Calculated properties

r2SCAN on r2SCAN+rVV10 geometries predicts that a Ti atom (in C6H18N3Ti; bonded to 3 N, and to 2 O of the surface) of the adsorbed product of the step O-H* + Ti(NMe2)4 → O-Ti(NMe2)3* + HNMe2 on hydroxylated (0001) surface of hexagonal La2O3 with 10.0 OH groups per nm² (coverage = 0.83/nm2) (remark: one of several forms of this termination; the surface is metastable, as it has a lower form; the product may have lower forms) has a Ti Bader charge (ground state) of 2.14 e.

r2SCAN on r2SCAN+rVV10 geometries predicts that a surface Ti atom (bonded to H and 5 N; 0.1 Å below the adsorbate-free surface's top heavy atom; one of 3 alike) beside the adsorbed product of the step SiH3* → SiH2* + H* (earlier: SiH3(NiPr2) dissociates at its bond to NiPr2) on bare TiN (100) substrate (coverage = 0.86/nm2) (remark: the product may have lower forms) has a Ti Bader charge (ground state) of 1.82 e and a Q_Bader of Ti (final state, incl. core-hole charge) of 1.44 e.